## GaCuPdBa in #160
DFT-HSE06 results
lowest zone-center optical phonon frequency (negative if imaginary): 43.48 cm^-1

## TaB in Cmcm, +1.6% biaxial strain in the (001) plane, other dimensions held
DFT-r2SCAN results
lowest zone-center optical phonon frequency (negative if imaginary): 156.5 cm^-1

## SnIn<sub>2</sub>Ni<sub>3</sub> in #191
HISS results
lowest zone-center optical phonon frequency (negative if imaginary): 87.02 cm^-1

## ordered ZnS<sub>0.6</sub>Se<sub>0.4</sub> in #119
DFT-r2SCAN results
lowest zone-center optical phonon frequency (negative if imaginary): 59.96 cm^-1
mean electronic dielectric constant ε<sub>∞</sub>: 5.821
zero-frequency electronic refractive index (directional average): 2.413
linear birefringence (e-ray index minus o-ray index): -0.007

## AgRb<sub>2</sub>F<sub>3</sub> in #71
DFT-PBEsol results
lowest zone-center optical phonon frequency (negative if imaginary): -69.78 cm^-1
mean electronic dielectric constant ε<sub>∞</sub>: 2.608
zero-frequency electronic refractive index (directional average): 1.615

## ZnSnMg<sub>2</sub>O<sub>4</sub> in #25
r2SCAN+rVV10 results
lowest zone-center optical phonon frequency (negative if imaginary): 99.39 cm^-1

## CdRu2Al3 in P4/mmm
DFT-HSE06 results
lowest zone-center optical phonon frequency (negative if imaginary): 65.85 cm^-1

## SnAgZnBaGe in #44
PET-OMAD-S (machine-learned potential) results
lowest zone-center optical phonon frequency (negative if imaginary): -27.66 cm^-1